First-principles data

RuO2 (Pa-3), point defect Cu(Ru), 1-in-8 replacement by HSE06 hybrid DFT -> substitutional energy 3.12 eV
AuAg2Sn (I-4m2), point defect Cd(Au), 1-in-8 replacement by BEEF-vdW (remark: doubtful: it includes the strain energy of another functional's geometry) -> substitutional energy 0.46 eV
CsCl-type USb, point defect Bi(Sb), 1-in-16 replacement by r2SCAN meta-GGA -> substitutional energy 0.61 eV
Nb3Au2 (I4/mmm), Zn substituting for Au, 1 in 10 by GGA-PBEsol -> substitutional energy 0.21 eV
6R-TaS2 (R3m), Pd substituting for Ta (site 1 of 2), 1 in 8 by r2SCAN+SOC (remark: doubtful: it includes the strain energy of another functional's geometry) -> substitutional energy 3.13 eV
Co8N (Fm-3m), point defect P(N), 1-in-4 replacement by GGA-PBEsol -> substitutional energy 1.23 eV
Y8GaP3Se4 (R-3m), point defect Te(Se) (site 2 of 2), 1-in-8 replacement by GGA-PBEsol -> substitutional energy 1.09 eV
MgSc2CSn (P2/m), point defect Zn(Mg), 1-in-6 replacement by r2SCAN meta-GGA -> substitutional energy 0.70 eV